{"formula": "VTa", "sg": "Cmmm", "xc": "HISS", "mean density of states in a window of roughly ±0.2 eV centred on EF [states/eV per atom]": 1.074, "Fermi velocity averaged over the Fermi surface [10⁵ m/s]": 4.795}
{"formula": "TiO2(B)", "sg": "C2/m", "case": "+1.5% uniaxial strain along [001], other dimensions held", "xc": "PET-OMAD-S (machine-learned potential)", "strain energy [meV/atom]": 2.291, "tension-positive uniaxial stress [GPa]": 4.040}
{"formula": "LaNiGe", "sg": "I41md", "case": "on the lattice of LaIrGe", "xc": "revTPSS", "mean density of states in a window of roughly ±0.2 eV centred on EF [states/eV per atom]": 0.836}
{"formula": "Ag2InS4Sc", "sg": "I-4", "xc": "DFT-PBEsol", "longitudinal sound speed in the polycrystalline material [km s⁻¹]": 4.229, "polycrystalline shear wave velocity [km s⁻¹]": 1.608, "ΘD (elastic) [K]": 189.6}
{"formula": "CoTe2", "sg": "Pa-3", "xc": "DFT-PBEsol", "mean density of states in a window of roughly ±0.4 eV centred on EF [states/eV per atom]": 0.669}
{"formula": "Ga3AlP2As2", "sg": "R3m", "case": "+2% biaxial strain in the (11-20) plane", "xc": "DFT-r2SCAN", "remark": "doubtful", "static relative permittivity": 12.1}
{"formula": "CuInSe3Zn", "sg": "Cm", "xc": "DFT-HSE06", "remark": "doubtful", "direction-averaged hole mass mh (harmonic mean) [m_e]": 0.290}
{"formula": "AlVW", "sg": "Cmcm", "xc": "PET-OMat-S (machine-learned potential)", "atomic volume [Å3/atom]": 14.8}